Computed values

AM05 gives RuPd₂CoGe₈ [C2, #5] (remark: doubtful: it includes the strain energy of another functional's geometry) an E_form of -0.3 eV/atom.
PBEsol predicts that AlGaSrSe₄ [P4/nbm, #125] has an E_form of -1.1 eV/atom.
PBEsol gives WNb₃Se₆ [R3, #146] (remark: doubtful: it relaxed to a cell whose proportions differ from the given one's by over 8%) an E_form of -0.6 eV/atom.
GAM predicts that TiAuB [P-3m1] has an E_form of -0.6 eV/atom.